DFT results

KCu4AsS4 [P21] was studied in r2SCAN, where its lattice constant a equals 6.508 Å, its lattice constant b equals 6.386 Å and its lattice constant c equals 9.587 Å.
Experiment gives BeAl2O4 (Pnma) a refractive index of 1.74 (chrysoberyl, at 589 nm, birefringent) and a size of the birefringence of 0.009 (chrysoberyl, single crystal, approximate). BeAl2O4 [Pnma] was studied in HSE06+D3 (remark: of the electrons alone, at long wavelengths), where its refractive index equals 1.72 and its birefringence equals 0.00502.